Simulation summary

the aqueous cleavage of the Ti-O bond of Ti(OH)3-OTi(OH)3 (a cluster model of TiO2) by HF with H3O⁺, 3 further explicit waters, etchant at 1 mol/L, its parts already together, a path on which the metal first binds the new group by r²SCAN-D4/SMD//B3LYP-D4 (remark: this method missed its lab check; includes the metal's uptake of water; the metal may hold too few waters; forms with a further bridge, which can be much lower, were left out) → ΔGRC relative to isolated reactants (T = 25 °C) -36.4 kJ/mol, Gibbs free energy of the first transition state (Ti-F bond formation and H transfer) relative to the separated reactants at 25 °C -31.4 kJ/mol, ΔG of the intermediate vs. separated reactants (bond intact, new ligand other than H2O on the metal, 25 °C) -77.8 kJ/mol, product-complex free energy at 25 °C, referenced to the free reactants -42.9 kJ/mol
Si–Si bond cleavage by aqueous OH⁻ at the (111)-like SiH-Si corner site of the H-terminated Si10 cage cluster, 3 further explicit waters, etchant at 1 mol/L, associative path by r²SCAN-D4/SMD//B3LYP-D4 (remark: this method missed its lab check) → ΔGRC relative to isolated reactants (T = 25 °C) 28.6 kJ/mol, Gibbs energy of activation Δ‡G for TS1 measured from the isolated reactants (formation of the Si-O bond, 25 °C) 55.9 kJ/mol, Gibbs free energy at 25 °C of adduct intermediate Int1 referenced to the infinitely separated reactants 35.1 kJ/mol, second-intermediate free energy referenced to the free reactants (bond broken, entering group bonded to the centre, 25 °C) 31.7 kJ/mol, G(TS3, H transfer) − G(isolated reactants) at 25 °C 44.6 kJ/mol, product-complex free energy at 25 °C, referenced to the free reactants -42.5 kJ/mol
Ge-Ge bond oxidation by aqueous H₂SO₅ in wet etching of germanium (modeled as a Ge(GeH₃)₂(OH)-GeH₃ cluster), 3 further explicit waters, etchant at 1 mol/L, its parts already together, one-step oxidation by LC-ωPBE-D3(BJ)/SMD//B3LYP-D4 (remark: this method missed its lab check) → ΔGRC relative to isolated reactants (T = 25 °C) 1.8 kJ/mol, TS free energy vs. isolated reactants (2 new Ge-O bonds, Ge-Ge and O-O cleaved, H transfer) at 25 °C 129.1 kJ/mol, product-complex free energy at 25 °C, referenced to the free reactants -384.2 kJ/mol
cleavage of the Si–Cl bond in the Si(SiH₃)₃–Cl cluster model of halogen-etched silicon by OH⁻ in aqueous solution, 4 further explicit waters, etchant at 1 mol/L, associative path by r²SCAN-D4/SMD//B3LYP-D4 (remark: this method missed its lab check) → ΔGRC relative to isolated reactants (T = 25 °C) 29.2 kJ/mol, G(adduct intermediate) − G(separated reactants) at 25 °C 8.0 kJ/mol, product-complex free energy at 25 °C, referenced to the free reactants -77.0 kJ/mol
the aqueous cleavage of the Si-C bond of SiF3-CH2SiH3 (a cluster model of SiC or SiCO) by water (helped by NH3), 3 further explicit waters, etchant at 1 mol/L, associative path by ωB97M-V/C-PCM//B3LYP-D4 (remark: this method missed its lab check) → ΔGRC relative to isolated reactants (T = 25 °C) 39.5 kJ/mol, Gibbs free energy of the first transition state (Si-O bond formation and H transfer) relative to the separated reactants at 25 °C 37.0 kJ/mol, G(adduct intermediate) − G(separated reactants) at 25 °C -11.3 kJ/mol, Gibbs energy of the second transition state relative to the separated reactants, Si–O forms, Si–C breaks and H transfer, 25 °C 121.4 kJ/mol, product-complex free energy at 25 °C, referenced to the free reactants -111.8 kJ/mol
H₃PO₄-mediated Si–O bond hydrolysis in Si(GeH₃)₃–OH (SiGe cluster model) in water, 3 further explicit waters, etchant at 1 mol/L, associative path by LC-ωPBE-D3(BJ)/SMD//B3LYP-D4 (remark: this method missed its lab check) → ΔGRC relative to isolated reactants (T = 25 °C) 12.2 kJ/mol, ΔG(separated reactants → TS1) for Si-O formation with 2 H transfers at 25 °C 73.5 kJ/mol, G(adduct intermediate) − G(separated reactants) at 25 °C 67.2 kJ/mol, Gibbs energy change from the separated reactants to transition state 2 (Si–O bond scission accompanied by 2 hydrogen transfers) at 25 °C 72.5 kJ/mol, product-complex free energy at 25 °C, referenced to the free reactants 13.2 kJ/mol
OH⁻/N(CH₃)₄⁺-driven aqueous cleavage of the Si-N bond in the SiO_xN_y model cluster Si(OSiH₃)₃-NHSiH₃, 3 further explicit waters, etchant at 1 mol/L, its parts already together, associative path by ωB97M-V/SMD//B3LYP-D4 (remark: this method missed its lab check) → ΔGRC relative to isolated reactants (T = 25 °C) 28.7 kJ/mol, Gibbs energy of activation Δ‡G for TS1 measured from the isolated reactants (formation of the Si-O bond, 25 °C) 34.6 kJ/mol, G(adduct intermediate) − G(separated reactants) at 25 °C -12.2 kJ/mol, Gibbs energy change from the separated reactants to transition state 2 (Si–N bond scission accompanied by 2 hydrogen transfers) at 25 °C 39.4 kJ/mol, product-complex free energy at 25 °C, referenced to the free reactants -45.9 kJ/mol
Si-Ge bond oxidation in an aqueous medium with H₂O₂ as the oxidizing agent (SiGe represented by a Si(GeH₃)(OH)₂-GeH₃ cluster), 4 further explicit waters, etchant at 1 mol/L, multistep oxidation by r²SCAN-D4/SMD//B3LYP-D4 (remark: this method missed its lab check) → ΔGRC relative to isolated reactants (T = 25 °C) 8.3 kJ/mol, Gibbs free energy of the first transition state (Si-O bond formation and H transfer) relative to the separated reactants at 25 °C 52.3 kJ/mol, G(adduct intermediate) − G(separated reactants) at 25 °C 48.7 kJ/mol, TS2 Gibbs energy relative to the reactant asymptote, Ge-O forming, Si-Ge breaking, O-O breaking, 2 H transfers, 25 °C 34.9 kJ/mol, product-complex free energy at 25 °C, referenced to the free reactants -452.1 kJ/mol
aqueous cleavage of the Si-N bond of SiCl(OH)2-NHSiH3 (a cluster model of nitride with leftover Cl) by two HF, 3 further explicit waters, etchant at 1 mol/L, its parts already together, associative path by ωB97M-V/C-PCM//B3LYP-D4 (remark: this method missed its lab check) → ΔGRC relative to isolated reactants (T = 25 °C) 32.3 kJ/mol, ΔG(separated reactants → TS1) for Si-F formation with 2 H transfers at 25 °C 57.4 kJ/mol, Gibbs free energy at 25 °C of adduct intermediate Int1 referenced to the infinitely separated reactants 17.6 kJ/mol, ΔG of TS2 vs. separated reactants (H transfer, 25 °C) 18.5 kJ/mol, second-intermediate free energy referenced to the free reactants (adduct, 25 °C) -20.0 kJ/mol, ΔG‡ for Si-N bond cleavage via TS3 measured from the separated reactants at 25 °C 5.9 kJ/mol
the aqueous oxidation of the Si-Si bond of SiH2(OH)-SiH3 (a cluster model of silicon) by H2O2 with F⁻, 3 further explicit waters, etchant at 1 mol/L, its parts already together, multistep oxidation by ωB97M-V/SMD//B3LYP-D4 (remark: this method missed its lab check) → ΔGRC relative to isolated reactants (T = 25 °C) 11.9 kJ/mol, Gibbs free energy at 25 °C of adduct intermediate Int1 referenced to the infinitely separated reactants 40.2 kJ/mol, TS2 free energy vs. free reactants (2 H transfers, 25 °C) 49.6 kJ/mol, second-intermediate free energy referenced to the free reactants (adduct, 25 °C) 36.4 kJ/mol, Gibbs energy of the third transition state relative to the separated reactants (Si-O forming, Si-Si breaking, O-O breaking and H transfer, 25 °C) 62.0 kJ/mol, product-complex free energy at 25 °C, referenced to the free reactants -523.0 kJ/mol
HF attack on the Si–N bond of Si(SiH₃)₂(NH₂)–NHSiH₃ (SiRN cluster model) in water, 3 further explicit waters, etchant at 1 mol/L, associative path by PBE0-D3(BJ)/SMD//B3LYP-D4 (remark: this method missed its lab check) → ΔGRC relative to isolated reactants (T = 25 °C) 2.8 kJ/mol, Gibbs energy of activation Δ‡G for TS1 measured from the isolated reactants (formation of the Si-F bond, 25 °C) 21.8 kJ/mol, Gibbs free energy at 25 °C of adduct intermediate Int1 referenced to the infinitely separated reactants -25.9 kJ/mol, TS2 free energy vs. free reactants (2 H transfers, 25 °C) 35.9 kJ/mol, second-intermediate free energy referenced to the free reactants (adduct, 25 °C) 3.3 kJ/mol, product-complex free energy at 25 °C, referenced to the free reactants -51.0 kJ/mol
F⁻-induced Si-Ge bond rupture with NH₄⁺ present in the Si(GeH₃)₃-GeH₃ cluster model of SiGe in aqueous media, 3 further explicit waters, etchant at 1 mol/L, its parts already together, associative path by ωB97M-V/SMD//B3LYP-D4 (remark: this method missed its lab check) → ΔGRC relative to isolated reactants (T = 25 °C) 26.9 kJ/mol, Gibbs energy of activation Δ‡G for TS1 measured from the isolated reactants (formation of the Si-F bond, 25 °C) 74.7 kJ/mol, Gibbs free energy at 25 °C of adduct intermediate Int1 referenced to the infinitely separated reactants 63.3 kJ/mol, free energy of the second transition state (Si–Ge bond breaking) relative to the isolated reactants at 25 °C 90.4 kJ/mol, second-intermediate free energy referenced to the free reactants (bond broken, entering group bonded to the centre, 25 °C) 85.4 kJ/mol, free energy at 25 °C of the third activated complex (2 hydrogen transfers) with the separated reactants taken as zero 120.5 kJ/mol
GeH(GeH₃)₂-GeH₃/H2O etch reaction (germanium cluster model, Ge-Ge bond breaking, H₃PO₄-assisted, aqueous), 3 further explicit waters, etchant at 1 mol/L, direct path with no adduct by ωB97M-V/C-PCM//B3LYP-D4 (remark: this method missed its lab check) → ΔGRC relative to isolated reactants (T = 25 °C) 44.7 kJ/mol, Gibbs free energy of the intermediate (bond cleaved, new group on the central atom) relative to the separated reactants at 25 °C 191.1 kJ/mol, product-complex free energy at 25 °C, referenced to the free reactants 59.5 kJ/mol
the aqueous cleavage of the Si-N bond of Si(NHSiH3)(OH)2-NHSiH3 (a cluster model of silicon nitride) by OH⁻ with N(CH3)4⁺, 3 further explicit waters, etchant at 1 mol/L, its parts already together, associative path by PBE0-D3(BJ)/SMD//B3LYP-D4 (remark: this method missed its lab check) → ΔGRC relative to isolated reactants (T = 25 °C) -20.4 kJ/mol, Gibbs energy of activation Δ‡G for TS1 measured from the isolated reactants (formation of the Si-O bond, 25 °C) 40.2 kJ/mol, Gibbs free energy at 25 °C of adduct intermediate Int1 referenced to the infinitely separated reactants 13.4 kJ/mol, ΔG of TS2 vs. separated reactants (H transfer, 25 °C) 39.4 kJ/mol, second-intermediate free energy referenced to the free reactants (adduct, 25 °C) 35.1 kJ/mol, product-complex free energy at 25 °C, referenced to the free reactants -38.2 kJ/mol
the aqueous cleavage of the Hf-O bond of Hf(OH)3-OHf(OH)3 (a cluster model of HfO2) by H3PO4, 4 further explicit waters, etchant at 1 mol/L, a path on which the metal first binds the new group by LC-ωPBE-D3(BJ)/SMD//B3LYP-D4 (remark: this method missed its lab check; includes the metal's uptake of water; the metal may hold too few waters; forms with a further bridge, which can be much lower, were left out) → ΔGRC relative to isolated reactants (T = 25 °C) -152.3 kJ/mol, Gibbs energy of activation Δ‡G for TS1 measured from the isolated reactants (formation of the Hf-O bond, 25 °C) -109.1 kJ/mol, relative free energy ΔG of IM1 at 25 °C (bond still intact, new ligand other than water at the metal centre, separated reactants taken as zero) -166.5 kJ/mol, relative Gibbs energy ΔG of INT2 (bond uncleaved, incoming non-water group bound to the metal, 25 °C, separated reactants as zero) -118.8 kJ/mol, ΔG‡ for Hf-O bond cleavage via TS3 measured from the separated reactants at 25 °C -113.9 kJ/mol, product-complex free energy at 25 °C, referenced to the free reactants -149.3 kJ/mol
SiH₃-SiH₃ silicon cluster model with its Si-Si bond oxidized by H₂O₂ in aqueous solution, 1 further explicit water, etchant at 1 mol/L, one-step oxidation by ωB97M-V/C-PCM//B3LYP-D4 (remark: this method missed its lab check) → ΔGRC relative to isolated reactants (T = 25 °C) 31.5 kJ/mol, ΔG‡ (separated-reactant reference), 2 Si-O bonds form while Si-Si and O-O break, 25 °C 143.9 kJ/mol, product-complex free energy at 25 °C, referenced to the free reactants -480.1 kJ/mol
aqueous cleavage of the Si-Si bond of SiH(OH)-SiH2 in the ring SiH(OH)(SiH2)5 (a cluster model of amorphous silicon) by HF, 3 further explicit waters, etchant at 1 mol/L, associative path by r²SCAN-D4/SMD//B3LYP-D4 (remark: this method missed its lab check) → ΔGRC relative to isolated reactants (T = 25 °C) 14.0 kJ/mol, ΔG(separated reactants → TS1) for Si-F formation with 2 H transfers at 25 °C 49.6 kJ/mol, Gibbs free energy at 25 °C of adduct intermediate Int1 referenced to the infinitely separated reactants 47.7 kJ/mol, relative Gibbs energy of TS2 (Si-Si cleavage, 25 °C, separated reactants = 0) 78.6 kJ/mol, second-intermediate free energy referenced to the free reactants (bond broken, entering group bonded to the centre, 25 °C) 57.4 kJ/mol, free energy at 25 °C of the third activated complex (2 hydrogen transfers) with the separated reactants taken as zero 51.2 kJ/mol
Si-Si scission by OH⁻(aq) (Si model cluster: Si(SiH₃)(OH)₂-SiH₃), no further explicit waters, etchant at 1 mol/L, associative path by DLPNO-CCSD(T)/CBS//B3LYP-D4 plus ωB97M-V/SMD solvation (remark: this method missed its lab check; with so few waters the separated reactants lie too high, so the etchant seems too reactive) → ΔGRC relative to isolated reactants (T = 25 °C) -57.4 kJ/mol, Gibbs energy of activation Δ‡G for TS1 measured from the isolated reactants (formation of the Si-O bond, 25 °C) 1.6 kJ/mol, Gibbs free energy at 25 °C of adduct intermediate Int1 referenced to the infinitely separated reactants -41.3 kJ/mol, relative Gibbs energy of TS2 (Si-Si cleavage, 25 °C, separated reactants = 0) -37.9 kJ/mol, second-intermediate free energy referenced to the free reactants (bond broken, entering group bonded to the centre, 25 °C) -70.9 kJ/mol, G(TS3, H transfer) − G(isolated reactants) at 25 °C -63.3 kJ/mol
H₃PO₄ attack on a GeH(SiH₃)₂-OH cluster representing SiGe with Ge–O bond rupture in aqueous medium, 3 further explicit waters, etchant at 1 mol/L, associative path by ωB97M-V/C-PCM//B3LYP-D4 (remark: this method missed its lab check) → ΔGRC relative to isolated reactants (T = 25 °C) 17.1 kJ/mol, Gibbs free energy of the first transition state (Ge-O bond formation and H transfer) relative to the separated reactants at 25 °C 45.3 kJ/mol, G(adduct intermediate) − G(separated reactants) at 25 °C 3.3 kJ/mol, product-complex free energy at 25 °C, referenced to the free reactants -3.7 kJ/mol
the aqueous cleavage of the Si-N bond of Si(NHSiH3)2F-NHSiH3 (a cluster model of silicon nitride) by water (helped by acetic acid), 3 further explicit waters, etchant at 1 mol/L, associative path by r²SCAN-D4/SMD//B3LYP-D4 (remark: this method missed its lab check) → ΔGRC relative to isolated reactants (T = 25 °C) 19.7 kJ/mol, Gibbs energy of activation Δ‡G for TS1 measured from the isolated reactants (formation of the Si-O bond, 25 °C) 39.2 kJ/mol, Gibbs free energy at 25 °C of adduct intermediate Int1 referenced to the infinitely separated reactants 28.7 kJ/mol, ΔG of TS2 vs. separated reactants (H transfer, 25 °C) 29.3 kJ/mol, second-intermediate free energy referenced to the free reactants (adduct, 25 °C) 20.7 kJ/mol, relative Gibbs energy of intermediate 3 (adduct, 25 °C, separated reactants = 0) 6.9 kJ/mol
the aqueous oxidation of the Si-Si bond of Si(OH)3-SiH2BH3⁻ (a cluster model of boron-doped silicon) by HO2⁻, 3 further explicit waters, etchant at 1 mol/L, multistep oxidation by r²SCAN-D4/SMD//B3LYP-D4 (remark: this method missed its lab check; continuum solvation is poor at so high a charge) → ΔGRC relative to isolated reactants (T = 25 °C) -3.6 kJ/mol, Gibbs energy of activation Δ‡G for TS1 measured from the isolated reactants (formation of the Si-O bond, 25 °C) 50.2 kJ/mol, G(adduct intermediate) − G(separated reactants) at 25 °C 20.0 kJ/mol, free energy of the second transition state (Si–O bond forming, Si–Si and O–O bonds breaking, hydrogen transfer) with respect to the isolated reactants at 25 °C 10.3 kJ/mol, product-complex free energy at 25 °C, referenced to the free reactants -542.9 kJ/mol
hydrolysis of the Si–Ge bond in the SiGe cluster model Si(OH)₃-Ge(GeH₃)₃ by H2O in aqueous solution, 3 further explicit waters, in pure water, associative path by ωB97M-V/SMD//B3LYP-D4 (remark: this method missed its lab check) → ΔGRC relative to isolated reactants (T = 25 °C) 0.7 kJ/mol, Gibbs energy of activation Δ‡G for TS1 measured from the isolated reactants (formation of the Si-O bond, 25 °C) 51.1 kJ/mol, Gibbs free energy at 25 °C of adduct intermediate Int1 referenced to the infinitely separated reactants 45.9 kJ/mol, free energy of the second transition state (Si–Ge bond breaking) relative to the isolated reactants at 25 °C 59.9 kJ/mol, second-intermediate free energy referenced to the free reactants (bond broken, entering group bonded to the centre, 25 °C) 41.0 kJ/mol, G(TS3, H transfer) − G(isolated reactants) at 25 °C 61.0 kJ/mol
aq. HO₂⁻ oxidation of Si(SiH₃)F₂-SiH₃ (Si-Si bond, Si cluster model), 2 further explicit waters, etchant at 1 mol/L, multistep oxidation by LC-ωPBE-D3(BJ)/SMD//B3LYP-D4 (remark: this method missed its lab check) → ΔGRC relative to isolated reactants (T = 25 °C) 26.6 kJ/mol, G(adduct intermediate) − G(separated reactants) at 25 °C -36.1 kJ/mol, free energy of the second transition state (Si–O bond forming, Si–Si and O–O bonds breaking, hydrogen transfer) with respect to the isolated reactants at 25 °C 4.6 kJ/mol, product-complex free energy at 25 °C, referenced to the free reactants -580.1 kJ/mol
H₃PO₄ attack on a WO₂(OH)-OWO₂OH cluster representing WO₃ with W–O bond rupture in aqueous medium, 6 further explicit waters, etchant at 1 mol/L, a path on which the metal first binds the new group by ωB97M-V/SMD//B3LYP-D4 (remark: this method missed its lab check; includes the metal's uptake of water; the metal may hold too few waters; forms with a further bridge, which can be much lower, were left out) → ΔGRC relative to isolated reactants (T = 25 °C) -55.5 kJ/mol, Gibbs energy of activation Δ‡G for TS1 measured from the isolated reactants (formation of the W-O bond, 25 °C) -30.4 kJ/mol, ΔG of the intermediate vs. separated reactants (bond intact, new ligand other than H2O on the metal, 25 °C) -61.2 kJ/mol, product-complex free energy at 25 °C, referenced to the free reactants -51.9 kJ/mol